At the LAK on r2SCAN geometries level, an O atom (bonded to 3 In at 2.08 to 2.16 Å) in amorphous InGaZnO_x (In/Ga/Zn molar ratio 3/2/1) (non-defective cell, melt-quench realization 3) (remark: such values missed their lab check; a learned potential made the glass) shows a C_Q(¹⁷O) of 4.60 MHz.